Computed values

LDA on PBEsol geometries predicts that Co50Ti50 with an amorphous structure (melt-quenched, begun with parallel moments) (remark: a learned potential made the glass) has a mean magnitude of the local magnetic moments of 0.00 μ_B and a maximum local moment size of 0.02 μ_B.
r2SCAN on PBEsol geometries gives randomly placed Si vacancies in scandium monosilicide (No. 63) (6.2 per 100 lattice sites, or 12% of the Si sites, begun with parallel moments) (remark: from only two cells; this functional tends to overestimate metals' moments; relaxed without spin) an average local moment magnitude of 0.02 μ_B and a maximum magnitude of the on-site magnetic moment of 0.30 μ_B.
PBEsol predicts that antisite disorder in ScAl (Pm-3m) (long-range order parameter 0.00, where 1 is ordered and 0 random, begun with parallel moments) (remark: the lattice partly rebuilt itself on relaxing; a cell changed shape, which a film might not allow; relaxed without spin) has an average local moment magnitude of 0.00 μ_B and a maximum magnitude of the on-site magnetic moment of 0.02 μ_B.
r2SCAN on PBEsol geometries predicts that antisite disorder in vanadium trialuminide (No. 139) (D022 structure, long-range order parameter 0.75, where 1 is ordered and 0 random, begun with parallel moments) (remark: some moments ended antiparallel, which may not be the lowest order; this functional tends to overestimate metals' moments) has an average local moment magnitude of 0.08 μ_B and a maximum magnitude of the on-site magnetic moment of 1.62 μ_B.